Calculated properties

NaZnAsO4 (I-4, no. 82) / HSE06 / calculated smallest direct gap: 5.201 eV
Pb3Zr2TiO9 (lead zirconium titanium oxide) (P3m1, no. 156) / r²SCAN / formation energy: -2.6 eV/atom
intermetallic Fe2SnPb (Imm2, no. 44) / SevenNet-l3i5 (machine-learned potential) / transverse speed of sound in a polycrystal: 1.958 km/s / elastic Debye temperature: 242.8 K
Cu2NiSnO4 (copper nickel tin oxide) (P2/m, no. 10) / HSE06 / largest spin moment on one atom: 1.740 μB